Simulation summary

CuMgO2 in P21/m, #11, N_O (site 4 of 4), 12.5% N doping by LDA (remark: doubtful: a missing or small moment may come from starting with too little spin, or none) => computed largest gap near EF 1.284 eV, computed electronic gap between occupied and empty levels 0.000 eV